Relaxed structures from a DFT study of Cr on Si's site at the Si core of the basal 90° Shockley partial in SiC (P63mc)

They can include metastable forms and reference structures, such as a clean host or a free molecule. Learned potentials proposed many of the starting structures, and made any amorphous part.

The defect in the dipole's cell (C448CrSi447, charge +2, net moment 2 μB), relaxed in r2SCAN:
896
Lattice="19.5304 -20.1947 -1.4829 17.7455 20.1947 1.5496 0 0 12.3107" pbc="T T T"
C 7.008 -2.978 -0.084
Si 5.329 -2.253 -0.101
C 19.093 -17.969 -0.022
Si 20.899 -17.345 -0.027
C 20.979 -15.452 -0.005
C 15.684 -15.417 0.001
Si 17.465 -14.795 0.002
Si 22.775 -14.829 -0.001
C 17.498 -12.905 0.019
C 22.812 -12.924 0.023
Si 15.738 -12.268 0.021
Si 21.041 -12.287 0.023
Si 26.388 -12.322 0.045
C 10.429 -10.412 0.026
C 15.736 -10.392 0.036
C 21.051 -10.392 0.039
C 26.397 -10.403 0.049
Si 13.963 -9.772 0.036
Si 19.272 -9.759 0.041
Si 24.617 -9.757 0.046
C 8.647 -7.949 0.005
Si 10.419 -7.352 0.038
C 31.8 -5.31 0.035
Si 6.932 -4.851 -0.032
Si 28.166 -4.61 0.038
C 33.703 -2.799 0.009
C 28.143 -2.625 0.016
Si 31.928 -2.156 0.002
C 13.941 -7.896 0.052
C 19.25 -7.862 0.057
C 24.612 -7.838 0.058
C 29.97 -7.831 0.051
Si 15.696 -7.254 0.059
Si 21.021 -7.233 0.06
Si 26.394 -7.196 0.06
C 10.411 -5.505 0.061
C 15.646 -5.372 0.081
C 20.97 -5.339 0.077
C 26.375 -5.269 0.068
Si 12.138 -4.815 0.082
Si 17.393 -4.726 0.083
Si 22.737 -4.699 0.081
C 12.084 -2.931 0.128
C 17.282 -2.833 0.103
C 22.631 -2.799 0.104
Si 15.483 -2.217 0.117
Si 20.796 -2.188 0.102
Si 26.203 -2.137 0.081
C 15.262 -0.332 0.144
C 20.592 -0.302 0.12
C 25.747 -0.273 0.118
Si 18.775 0.325 0.116
Si 23.995 0.392 0.135
Si 10.319 -2.406 0.155
Si 13.431 0.279 0.193
C 9.897 -0.573 0.451
C 8.307 -0.558 1.101
Si 7.888 -2.39 1.442
C 2.922 -0.318 1.419
Si 4.755 0.292 1.37
C 4.934 2.182 1.433
Si 6.777 2.765 1.439
Si 18.247 -17.328 1.521
C 23.654 -15.473 1.534
C 18.325 -15.439 1.537
Si 14.838 -14.765 1.545
Si 20.111 -14.81 1.538
Si 7.765 -7.347 1.538
C 7.777 -5.493 1.521
C 4.431 -2.875 1.45
Si 2.707 -2.214 1.456
Si 34.655 -2.185 1.539
Si 29.148 -2.112 1.548
C 34.853 -0.289 1.511
C 29.333 -0.188 1.468
Si 36.674 0.336 1.514
Cr 26.872 0.398 1.514
Si 31.4 0.444 1.514
C 31.564 2.3 1.535
Si 33.365 2.899 1.537
Si 28.17 3.024 1.537
C 6.819 4.674 1.494
Si 10.429 10.428 1.543
C 15.797 12.312 1.533
C 21.098 12.284 1.535
Si 17.582 12.932 1.53
Si 22.87 12.889 1.535
Si 12.237 12.97 1.532
C 17.638 14.827 1.511
C 22.905 14.765 1.513
Si 14.088 15.487 1.512
Si 19.431 15.452 1.504
C 19.544 17.351 1.475
Si 17.801 17.996 1.48
C 14.856 -12.889 1.558
C 20.15 -12.913 1.558
C 25.486 -12.949 1.576
Si 13.093 -12.261 1.56
Si 18.384 -12.279 1.56
Si 23.711 -12.3 1.567
C 13.088 -10.4 1.571
C 18.388 -10.392 1.576
C 23.723 -10.393 1.581
Si 11.313 -9.799 1.568
Si 16.614 -9.76 1.578
Si 21.941 -9.758 1.581
Si 27.29 -9.759 1.591
C 11.302 -7.941 1.577
C 16.588 -7.872 1.595
C 21.928 -7.852 1.596
C 27.293 -7.828 1.596
Si 13.053 -7.292 1.592
Si 18.352 -7.241 1.599
Si 23.705 -7.218 1.599
Si 29.077 -7.191 1.589
C 13.019 -5.421 1.617
C 18.297 -5.353 1.618
C 23.668 -5.313 1.615
C 29.086 -5.251 1.579
Si 9.54 -4.915 1.601
Si 14.752 -4.749 1.624
Si 20.054 -4.715 1.62
Si 25.446 -4.662 1.621
Si 30.91 -4.667 1.572
C 19.941 -2.821 1.638
C 30.961 -2.738 1.55
Si 18.128 -2.201 1.643
Si 23.499 -2.164 1.646
C 10.512 2.085 1.647
C 15.945 2.202 1.642
C 21.265 2.23 1.628
C 26.467 2.346 1.582
Si 12.306 2.768 1.643
Si 17.705 2.838 1.629
Si 22.994 2.887 1.621
C 12.239 4.671 1.601
C 17.619 4.726 1.602
C 22.93 4.763 1.597
C 28.187 4.865 1.558
Si 8.627 5.282 1.56
Si 14.022 5.33 1.598
Si 19.381 5.367 1.597
Si 24.671 5.428 1.588
Si 29.952 5.463 1.553
C 8.635 7.215 1.554
C 13.993 7.238 1.575
C 19.342 7.258 1.577
C 24.649 7.295 1.575
C 29.955 7.325 1.568
Si 12.204 7.859 1.568
Si 17.559 7.88 1.574
Si 22.871 7.896 1.574
Si 28.181 7.93 1.568
C 12.206 9.776 1.55
C 17.55 9.772 1.555
C 22.858 9.766 1.56
Si 15.776 10.407 1.551
Si 21.089 10.398 1.554
Si 26.397 10.385 1.565
C 9.556 -3.086 1.666
C 14.653 -2.857 1.654
C 25.372 -2.749 1.651
Si 12.868 -2.258 1.677
C 17.931 -0.316 1.657
C 23.263 -0.279 1.687
Si 16.111 0.31 1.673
Si 21.434 0.342 1.662
C 12.58 -0.376 1.759
Si 10.706 0.186 1.89
Si 7.49 0.206 2.749
C 5.614 -0.36 2.88
Si 6.932 -4.85 3.045
C 7.007 -2.978 2.994
Si 5.329 -2.253 2.977
C 32.211 -0.258 3.025
Si 2.067 0.321 2.967
Si 34.036 0.357 3.049
C 7.684 2.104 2.968
C 2.234 2.212 2.989
Si 4.054 2.825 2.981
Si 5.929 5.328 3.035
C 20.285 14.808 3.048
Si 22.067 15.423 3.043
Si 16.773 15.466 3.046
C 16.879 17.367 3.023
C 19.097 -17.969 3.056
Si 20.901 -17.345 3.051
C 20.981 -15.451 3.073
C 15.69 -15.419 3.079
Si 17.467 -14.795 3.08
Si 22.776 -14.829 3.077
C 17.499 -12.904 3.096
C 22.813 -12.923 3.101
Si 15.739 -12.268 3.099
Si 21.042 -12.287 3.101
Si 26.388 -12.322 3.123
C 10.429 -10.41 3.103
C 15.736 -10.392 3.113
C 21.051 -10.391 3.117
C 26.398 -10.402 3.127
Si 13.964 -9.771 3.114
Si 19.273 -9.758 3.119
Si 24.618 -9.756 3.124
C 8.647 -7.949 3.083
C 13.941 -7.896 3.129
C 19.251 -7.862 3.135
C 24.614 -7.837 3.136
C 29.971 -7.832 3.13
Si 10.419 -7.352 3.115
Si 15.696 -7.254 3.137
Si 21.022 -7.232 3.138
Si 26.397 -7.195 3.138
C 10.411 -5.505 3.139
C 26.386 -5.27 3.148
C 31.805 -5.315 3.109
Si 28.184 -4.62 3.127
C 33.719 -2.807 3.084
C 28.191 -2.658 3.113
Si 31.955 -2.158 3.08
Si 28.998 0.594 3.078
C 34.197 2.244 3.07
C 28.998 2.401 3.096
Si 9.545 2.69 3.138
Si 25.607 2.938 3.142
Si 30.783 2.972 3.093
C 9.528 4.624 3.117
C 14.939 4.71 3.142
C 20.283 4.738 3.138
C 25.566 4.809 3.119
C 30.809 4.826 3.095
Si 11.321 5.293 3.13
Si 16.711 5.354 3.137
Si 22.034 5.385 3.133
Si 27.305 5.474 3.1
C 11.311 7.217 3.108
C 16.673 7.252 3.115
C 21.999 7.267 3.115
C 27.299 7.328 3.105
Si 9.53 7.858 3.093
Si 14.885 7.871 3.111
Si 20.22 7.885 3.113
Si 25.522 7.917 3.109
C 9.536 9.783 3.082
C 14.882 9.773 3.092
C 20.208 9.768 3.096
C 25.512 9.774 3.104
Si 13.104 10.412 3.087
Si 18.438 10.404 3.091
Si 23.737 10.389 3.096
C 13.123 12.329 3.071
C 18.455 12.301 3.072
C 23.738 12.26 3.079
Si 14.917 12.944 3.068
Si 20.233 12.919 3.069
C 14.967 14.846 3.051
C 15.645 -5.372 3.159
C 20.972 -5.339 3.154
Si 12.138 -4.815 3.16
Si 17.393 -4.726 3.16
Si 22.739 -4.697 3.158
C 12.083 -2.931 3.206
C 17.281 -2.834 3.18
C 22.634 -2.8 3.177
Si 10.319 -2.406 3.233
Si 15.483 -2.218 3.194
Si 20.801 -2.191 3.177
Si 26.302 -2.105 3.181
C 15.261 -0.333 3.221
C 20.601 -0.306 3.192
Si 18.781 0.324 3.191
Si 24.153 0.406 3.185
C 13.249 2.171 3.195
C 18.617 2.215 3.17
C 23.897 2.267 3.157
Si 15.023 2.818 3.176
Si 20.365 2.854 3.162
C 26.16 -0.2 3.287
Si 13.43 0.279 3.27
C 9.896 -0.573 3.529
C 8.307 -0.558 4.179
Si 4.754 0.292 4.448
C 4.43 -2.875 4.528
Si 7.887 -2.39 4.519
Si 2.707 -2.214 4.534
C 2.92 -0.318 4.498
C 29.677 -0.223 4.523
C 4.934 2.182 4.511
Si 6.777 2.765 4.517
C 17.992 19.892 4.534
Si 18.249 -17.328 4.6
C 23.654 -15.473 4.612
C 18.327 -15.439 4.615
Si 14.839 -14.765 4.621
Si 20.112 -14.81 4.616
C 14.858 -12.888 4.635
C 20.15 -12.912 4.636
Si 13.094 -12.26 4.637
Si 18.385 -12.279 4.638
Si 23.712 -12.299 4.645
C 13.088 -10.399 4.649
Si 11.313 -9.799 4.646
Si 7.765 -7.346 4.615
C 7.777 -5.492 4.599
C 31.003 -2.77 4.632
Si 34.663 -2.188 4.619
Si 29.222 -2.096 4.622
C 34.866 -0.29 4.591
Si 36.68 0.335 4.593
Si 31.462 0.394 4.586
C 31.592 2.28 4.612
Si 33.372 2.894 4.616
C 6.818 4.674 4.572
C 28.183 4.881 4.636
Si 8.627 5.282 4.638
Si 29.951 5.469 4.639
C 8.635 7.215 4.632
C 24.649 7.296 4.648
C 29.955 7.329 4.646
Si 12.205 7.859 4.645
Si 22.871 7.896 4.65
Si 28.181 7.932 4.646
C 12.206 9.775 4.628
C 17.55 9.772 4.633
C 22.858 9.766 4.637
Si 10.429 10.428 4.621
Si 15.776 10.406 4.628
Si 21.088 10.398 4.631
Si 26.396 10.386 4.642
C 15.797 12.311 4.61
C 21.098 12.284 4.612
Si 17.582 12.931 4.607
Si 22.87 12.889 4.613
Si 12.239 12.967 4.607
C 17.638 14.826 4.588
C 22.905 14.765 4.59
Si 14.094 15.482 4.588
Si 19.431 15.452 4.581
C 19.545 17.35 4.552
Si 17.803 17.995 4.557
C 25.487 -12.949 4.654
C 18.388 -10.392 4.654
C 23.724 -10.393 4.659
Si 16.614 -9.76 4.656
Si 21.942 -9.757 4.659
Si 27.29 -9.758 4.67
C 11.302 -7.941 4.655
C 16.589 -7.872 4.673
C 21.929 -7.851 4.674
C 27.295 -7.827 4.675
Si 13.053 -7.292 4.67
Si 18.352 -7.241 4.676
Si 23.707 -7.215 4.677
Si 29.08 -7.191 4.671
C 13.019 -5.421 4.695
C 18.297 -5.353 4.695
C 23.671 -5.31 4.69
C 29.096 -5.254 4.664
Si 9.54 -4.915 4.679
Si 14.752 -4.749 4.702
Si 20.055 -4.715 4.696
Si 25.45 -4.654 4.69
Si 30.927 -4.678 4.653
C 9.555 -3.085 4.743
C 14.653 -2.857 4.731
C 19.942 -2.821 4.712
C 25.377 -2.738 4.708
Si 18.129 -2.202 4.718
Si 23.513 -2.161 4.708
C 17.933 -0.316 4.729
C 23.317 -0.275 4.722
Si 16.112 0.31 4.749
Si 21.461 0.344 4.713
C 10.511 2.084 4.724
C 15.946 2.202 4.718
C 21.27 2.229 4.699
C 26.443 2.389 4.713
Si 12.306 2.768 4.721
Si 17.706 2.838 4.704
Si 23.002 2.879 4.698
Si 28.162 3.049 4.656
C 12.239 4.671 4.678
C 17.62 4.726 4.679
C 22.932 4.758 4.672
Si 14.022 5.33 4.676
Si 19.382 5.367 4.673
Si 24.671 5.427 4.659
C 13.993 7.238 4.653
C 19.342 7.258 4.654
Si 17.559 7.88 4.651
Si 12.867 -2.258 4.754
C 12.58 -0.376 4.836
Si 10.705 0.186 4.968
Si 26.683 0.557 4.954
Si 7.49 0.206 5.827
C 5.613 -0.36 5.958
Si 2.066 0.321 6.048
Si 28.853 0.564 5.986
C 7.683 2.104 6.046
C 19.097 -17.969 6.137
Si 20.9 -17.345 6.13
Si 6.932 -4.85 6.123
C 7.007 -2.978 6.072
Si 5.328 -2.253 6.055
C 32.252 -0.269 6.117
Si 34.047 0.352 6.137
C 2.234 2.212 6.068
C 34.206 2.241 6.15
Si 4.053 2.825 6.059
Si 5.929 5.328 6.113
C 13.124 12.328 6.149
C 18.455 12.301 6.149
Si 14.918 12.942 6.146
Si 20.232 12.919 6.147
C 14.969 14.842 6.129
C 20.284 14.809 6.125
Si 22.067 15.423 6.12
Si 16.775 15.464 6.124
C 16.885 17.364 6.101
C 20.981 -15.452 6.151
C 15.689 -15.421 6.155
Si 17.466 -14.796 6.157
Si 22.776 -14.829 6.155
C 17.499 -12.905 6.174
C 22.813 -12.924 6.179
Si 15.739 -12.268 6.176
Si 21.042 -12.287 6.178
Si 26.388 -12.322 6.2
C 10.428 -10.41 6.182
C 15.736 -10.392 6.191
C 21.051 -10.391 6.194
C 26.398 -10.402 6.205
Si 13.964 -9.771 6.192
Si 19.273 -9.758 6.196
Si 24.618 -9.755 6.201
C 8.646 -7.949 6.16
C 13.941 -7.896 6.207
C 19.251 -7.862 6.212
C 24.615 -7.835 6.213
C 29.973 -7.834 6.21
Si 10.419 -7.352 6.193
Si 15.696 -7.254 6.214
Si 21.023 -7.232 6.215
Si 26.397 -7.19 6.214
C 10.411 -5.505 6.217
C 15.646 -5.372 6.236
C 20.972 -5.337 6.23
C 26.384 -5.261 6.223
C 31.811 -5.323 6.193
Si 12.138 -4.815 6.238
Si 17.393 -4.726 6.237
Si 22.74 -4.695 6.231
Si 28.179 -4.597 6.197
C 22.637 -2.795 6.244
C 33.732 -2.815 6.165
C 28.175 -2.61 6.173
Si 20.803 -2.189 6.248
Si 31.973 -2.162 6.162
C 18.617 2.215 6.244
C 23.876 2.26 6.246
C 29.022 2.407 6.155
Si 9.545 2.69 6.216
Si 20.365 2.852 6.236
Si 25.568 2.983 6.237
Si 30.779 2.961 6.158
C 9.528 4.624 6.195
C 14.939 4.709 6.22
C 20.283 4.737 6.214
C 25.55 4.837 6.206
C 30.816 4.826 6.168
Si 11.321 5.293 6.208
Si 16.712 5.353 6.214
Si 22.034 5.384 6.208
Si 27.299 5.483 6.18
C 11.311 7.217 6.186
C 16.673 7.252 6.193
C 22 7.267 6.191
C 27.296 7.335 6.184
Si 9.53 7.858 6.171
Si 14.885 7.871 6.189
Si 20.221 7.885 6.189
Si 25.519 7.919 6.187
C 9.536 9.783 6.16
C 14.882 9.772 6.17
C 20.208 9.768 6.173
C 25.51 9.775 6.181
Si 13.105 10.412 6.164
Si 18.437 10.404 6.168
Si 23.736 10.39 6.174
C 23.737 12.261 6.157
C 12.083 -2.931 6.284
C 17.281 -2.834 6.256
Si 10.319 -2.406 6.311
Si 15.483 -2.218 6.271
Si 26.236 -2.087 6.264
C 15.261 -0.333 6.297
C 20.613 -0.303 6.252
Si 13.43 0.279 6.347
Si 18.786 0.325 6.259
Si 24.072 0.374 6.307
C 13.25 2.171 6.272
Si 15.023 2.818 6.253
C 25.865 -0.227 6.415
C 9.896 -0.573 6.607
C 8.307 -0.558 7.256
C 29.631 -0.203 7.528
Si 4.754 0.292 7.526
C 4.43 -2.874 7.606
Si 7.888 -2.39 7.597
Si 2.706 -2.214 7.613
C 2.92 -0.318 7.578
Si 31.414 0.39 7.63
C 4.933 2.182 7.589
Si 6.777 2.765 7.595
C 6.818 4.674 7.65
C 19.545 17.35 7.631
Si 17.803 17.995 7.637
C 17.991 19.892 7.617
Si 18.243 -17.329 7.677
C 23.654 -15.473 7.69
C 18.325 -15.44 7.693
Si 14.836 -14.767 7.695
Si 20.11 -14.811 7.693
C 14.857 -12.889 7.712
C 20.149 -12.913 7.713
C 25.486 -12.949 7.732
Si 13.093 -12.261 7.713
Si 18.384 -12.279 7.715
Si 23.711 -12.3 7.722
C 13.088 -10.4 7.727
C 18.388 -10.392 7.731
C 23.724 -10.393 7.736
Si 11.313 -9.799 7.724
Si 16.614 -9.759 7.733
Si 21.941 -9.758 7.737
Si 27.29 -9.758 7.746
C 11.302 -7.941 7.733
Si 7.765 -7.347 7.693
Si 13.053 -7.292 7.748
Si 29.078 -7.186 7.745
C 7.777 -5.493 7.676
C 29.09 -5.245 7.736
Si 30.921 -4.671 7.728
C 30.993 -2.765 7.704
Si 34.662 -2.188 7.701
Si 29.209 -2.067 7.681
C 34.862 -0.291 7.684
Si 36.675 0.335 7.679
C 31.59 2.277 7.682
Si 33.366 2.89 7.689
Si 28.166 3.041 7.698
C 28.181 4.88 7.707
Si 8.627 5.282 7.716
Si 19.381 5.367 7.75
Si 24.662 5.44 7.741
Si 29.951 5.466 7.708
C 8.635 7.215 7.709
C 13.994 7.238 7.731
C 19.342 7.258 7.731
C 24.645 7.304 7.73
C 29.955 7.328 7.722
Si 12.205 7.859 7.723
Si 17.559 7.88 7.729
Si 22.868 7.899 7.728
Si 28.181 7.933 7.724
C 12.207 9.775 7.706
C 17.55 9.772 7.711
C 22.856 9.768 7.715
Si 10.43 10.428 7.699
Si 15.776 10.406 7.706
Si 21.087 10.399 7.709
Si 26.396 10.386 7.72
C 15.796 12.311 7.689
C 21.097 12.285 7.69
Si 17.582 12.931 7.685
Si 22.869 12.89 7.69
Si 12.241 12.965 7.688
C 17.638 14.826 7.667
C 22.905 14.765 7.668
Si 14.099 15.478 7.668
Si 19.431 15.452 7.66
C 16.589 -7.872 7.75
C 21.927 -7.852 7.751
C 27.294 -7.826 7.751
Si 18.352 -7.241 7.754
Si 23.704 -7.217 7.754
C 13.019 -5.421 7.773
C 18.297 -5.353 7.772
C 23.665 -5.314 7.767
Si 9.54 -4.915 7.757
Si 14.752 -4.749 7.78
Si 20.055 -4.714 7.772
Si 25.442 -4.66 7.769
C 9.555 -3.086 7.821
C 14.654 -2.857 7.809
C 19.942 -2.819 7.786
C 25.353 -2.756 7.791
Si 12.868 -2.258 7.832
Si 18.129 -2.201 7.793
Si 23.488 -2.165 7.793
C 17.934 -0.315 7.801
C 23.231 -0.282 7.826
Si 16.113 0.31 7.823
Si 21.423 0.341 7.805
C 10.512 2.084 7.802
C 15.945 2.202 7.795
C 21.255 2.229 7.781
C 26.432 2.398 7.772
Si 12.306 2.768 7.798
Si 17.705 2.838 7.781
Si 22.986 2.882 7.776
C 12.239 4.671 7.756
C 17.62 4.726 7.756
C 22.925 4.762 7.752
Si 14.023 5.33 7.753
C 12.581 -0.376 7.914
Si 10.706 0.186 8.045
Si 26.626 0.556 7.982
Si 7.49 0.206 8.904
C 5.614 -0.36 9.036
Si 28.799 0.564 8.979
C 7.007 -2.978 9.149
Si 5.329 -2.253 9.132
Si 2.065 0.321 9.127
C 7.684 2.104 9.124
C 2.233 2.212 9.147
Si 4.053 2.824 9.137
C 19.09 -17.969 9.215
Si 20.897 -17.345 9.208
C 20.979 -15.452 9.229
C 15.685 -15.421 9.232
Si 17.463 -14.796 9.233
Si 22.775 -14.829 9.232
C 8.647 -7.949 9.238
Si 6.932 -4.851 9.201
C 33.716 -2.808 9.243
C 28.157 -2.614 9.242
Si 31.949 -2.157 9.236
C 32.188 -0.261 9.2
Si 34.012 0.355 9.217
C 34.196 2.241 9.227
C 29.009 2.4 9.212
Si 30.769 2.958 9.217
C 30.812 4.823 9.241
Si 5.929 5.328 9.19
Si 9.53 7.858 9.249
C 9.536 9.783 9.238
C 14.882 9.772 9.248
Si 13.105 10.412 9.243
Si 18.437 10.405 9.247
C 13.124 12.327 9.23
C 18.454 12.301 9.228
C 23.737 12.261 9.234
Si 14.918 12.941 9.226
Si 20.232 12.92 9.225
C 14.97 14.841 9.211
C 20.284 14.809 9.204
Si 22.067 15.423 9.199
Si 16.774 15.464 9.204
C 16.884 17.364 9.182
C 17.498 -12.906 9.251
C 22.812 -12.924 9.256
Si 15.738 -12.268 9.253
Si 21.041 -12.288 9.255
Si 26.388 -12.322 9.278
C 10.428 -10.412 9.26
C 15.736 -10.392 9.269
C 21.051 -10.392 9.272
C 26.397 -10.402 9.282
Si 13.964 -9.772 9.269
Si 19.272 -9.759 9.274
Si 24.617 -9.756 9.279
C 13.941 -7.896 9.285
C 19.25 -7.863 9.29
C 24.613 -7.836 9.29
C 29.97 -7.831 9.285
Si 10.419 -7.352 9.271
Si 15.697 -7.254 9.292
Si 21.02 -7.233 9.293
Si 26.396 -7.194 9.291
C 10.411 -5.505 9.294
C 15.646 -5.372 9.314
C 20.968 -5.34 9.309
C 26.38 -5.269 9.299
C 31.804 -5.317 9.271
Si 12.138 -4.815 9.315
Si 17.393 -4.725 9.315
Si 22.734 -4.7 9.31
Si 28.172 -4.597 9.269
C 17.284 -2.832 9.334
C 22.621 -2.802 9.327
Si 15.484 -2.217 9.349
Si 20.791 -2.188 9.328
Si 26.22 -2.104 9.329
C 20.578 -0.304 9.339
Si 18.77 0.325 9.341
C 13.25 2.171 9.349
C 18.61 2.216 9.324
C 23.87 2.262 9.322
Si 9.546 2.69 9.293
Si 15.023 2.818 9.331
Si 20.356 2.855 9.316
Si 25.564 2.984 9.294
C 9.528 4.624 9.272
C 14.939 4.709 9.297
C 20.279 4.738 9.293
C 25.548 4.836 9.283
Si 11.321 5.293 9.286
Si 16.712 5.353 9.291
Si 22.029 5.388 9.287
Si 27.3 5.479 9.252
C 11.311 7.218 9.264
C 16.674 7.252 9.271
C 21.998 7.27 9.27
C 27.296 7.332 9.261
Si 14.886 7.871 9.267
Si 20.219 7.886 9.268
Si 25.519 7.92 9.266
C 20.207 9.769 9.251
C 25.511 9.776 9.26
Si 23.736 10.39 9.252
C 12.084 -2.931 9.362
Si 10.319 -2.406 9.388
C 15.264 -0.332 9.374
Si 13.432 0.279 9.425
Si 24.022 0.374 9.38
C 25.835 -0.237 9.453
C 9.897 -0.573 9.685
C 8.308 -0.558 10.334
C 29.473 -0.184 10.622
Si 4.755 0.292 10.603
C 4.431 -2.875 10.684
Si 7.888 -2.39 10.675
Si 2.707 -2.214 10.69
C 2.922 -0.318 10.654
Si 31.347 0.412 10.707
C 4.934 2.182 10.667
Si 6.777 2.765 10.672
C 6.818 4.674 10.727
C 17.638 14.827 10.746
C 22.905 14.765 10.746
Si 14.092 15.483 10.746
Si 19.431 15.453 10.738
C 19.544 17.351 10.71
Si 17.801 17.995 10.716
C 17.988 19.892 10.699
Si 18.24 -17.329 10.755
C 23.654 -15.473 10.767
C 18.322 -15.44 10.77
Si 14.837 -14.763 10.772
Si 20.109 -14.811 10.771
C 14.857 -12.887 10.79
C 20.149 -12.913 10.791
C 25.486 -12.949 10.809
Si 13.093 -12.263 10.791
Si 18.383 -12.279 10.793
Si 23.711 -12.3 10.8
C 13.088 -10.401 10.804
C 18.388 -10.392 10.809
C 23.723 -10.393 10.814
Si 11.313 -9.8 10.801
Si 16.614 -9.76 10.811
Si 21.94 -9.759 10.814
Si 27.29 -9.758 10.824
C 11.302 -7.941 10.81
C 16.588 -7.872 10.828
C 21.925 -7.854 10.829
C 27.292 -7.827 10.829
Si 7.765 -7.347 10.771
Si 13.054 -7.292 10.825
Si 18.352 -7.241 10.832
Si 23.702 -7.221 10.832
Si 29.075 -7.187 10.822
C 7.777 -5.493 10.754
C 23.66 -5.319 10.846
C 29.083 -5.244 10.812
Si 9.54 -4.915 10.834
Si 25.436 -4.674 10.842
Si 30.91 -4.665 10.803
C 30.964 -2.749 10.781
Si 34.65 -2.186 10.777
Si 29.165 -2.075 10.759
C 34.838 -0.289 10.761
Si 36.666 0.336 10.757
C 31.572 2.284 10.757
C 26.437 2.38 10.834
Si 33.357 2.891 10.762
Si 28.175 3.033 10.76
C 12.239 4.671 10.834
C 17.619 4.726 10.835
C 22.924 4.765 10.829
C 28.179 4.869 10.783
Si 8.627 5.282 10.793
Si 14.023 5.33 10.831
Si 19.38 5.367 10.829
Si 24.663 5.437 10.82
Si 29.95 5.463 10.782
C 8.635 7.215 10.787
C 13.993 7.238 10.808
C 19.342 7.258 10.81
C 24.646 7.302 10.808
C 29.954 7.325 10.799
Si 12.205 7.86 10.801
Si 17.559 7.88 10.807
Si 22.869 7.898 10.807
Si 28.18 7.93 10.801
C 12.206 9.776 10.784
C 17.55 9.772 10.789
C 22.857 9.768 10.793
Si 10.429 10.429 10.776
Si 15.776 10.406 10.785
Si 21.088 10.399 10.787
Si 26.396 10.385 10.798
C 15.797 12.311 10.768
C 21.098 12.285 10.768
Si 17.582 12.932 10.764
Si 22.87 12.889 10.768
Si 12.239 12.968 10.766
C 13.019 -5.421 10.85
C 18.297 -5.353 10.85
Si 14.753 -4.749 10.857
Si 20.054 -4.714 10.852
C 9.556 -3.086 10.899
C 14.655 -2.857 10.886
C 19.941 -2.819 10.87
C 25.338 -2.772 10.856
Si 12.868 -2.258 10.91
Si 18.128 -2.2 10.875
Si 23.474 -2.165 10.869
C 17.931 -0.315 10.888
C 23.199 -0.282 10.902
Si 16.111 0.31 10.905
Si 21.403 0.34 10.881
C 10.512 2.085 10.88
C 15.944 2.202 10.875
C 21.251 2.23 10.858
Si 12.306 2.768 10.876
Si 17.704 2.838 10.861
Si 22.98 2.889 10.851
C 12.582 -0.376 10.991
Si 26.479 0.558 11.007
Si 10.706 0.186 11.123
Si 7.491 0.206 11.981
C 5.615 -0.36 12.113
Si 2.066 0.321 12.201
Si 28.79 0.606 12.155
C 7.684 2.104 12.201
C 2.234 2.212 12.223
Si 4.053 2.824 12.214
C 32.127 -0.253 12.278
Si 34 0.362 12.294
C 34.184 2.244 12.305
C 29.021 2.419 12.294
Si 30.775 2.974 12.293
C 9.528 4.624 12.35
C 30.814 4.83 12.32
Si 5.929 5.328 12.268
Si 27.304 5.47 12.333
C 11.311 7.217 12.342
C 16.673 7.252 12.349
C 21.999 7.269 12.349
C 27.299 7.325 12.34
Si 9.53 7.858 12.326
Si 14.885 7.871 12.344
Si 20.22 7.886 12.346
Si 25.521 7.916 12.345
C 9.536 9.783 12.315
C 14.881 9.773 12.326
C 20.208 9.768 12.329
C 25.512 9.773 12.338
Si 13.104 10.413 12.321
Si 18.437 10.404 12.324
Si 23.737 10.388 12.33
C 13.123 12.33 12.307
C 18.455 12.301 12.305
C 23.738 12.26 12.312
Si 14.917 12.944 12.304
Si 20.232 12.919 12.303
C 14.966 14.846 12.288
C 20.285 14.809 12.281
Si 22.067 15.423 12.276
Si 16.772 15.466 12.281
C 16.876 17.368 12.26
C 13.25 2.171 12.428
C 18.613 2.216 12.404
C 23.869 2.269 12.391
Si 9.546 2.69 12.371
Si 15.023 2.818 12.409
Si 20.36 2.854 12.396
Si 25.577 2.967 12.386
C 14.939 4.709 12.376
C 20.281 4.738 12.373
C 25.554 4.825 12.356
Si 11.321 5.293 12.363
Si 16.711 5.354 12.37
Si 22.031 5.387 12.366
C 17.991 19.892 13.77
